First-principles data

Crystal & Symmetry & System & Functional & Remark & Relaxation energy (charge 0, from the geometry of charge -1) [eV] & Relaxation energy (charge -1, from the geometry of charge 0) [eV] \\
\hline
monoclinic HfO2 & P21/c & In on Hf's site next to a vacancy of O, on the O site with 3 Hf neighbours at a mean 2.08 Å, net spin 1 μB at charge 0 and 0 μB at charge -1 & hybrid DFT (HSE06) & one charge is never the lowest (negative U); such values missed their lab check & 1.47 & 1.52 \\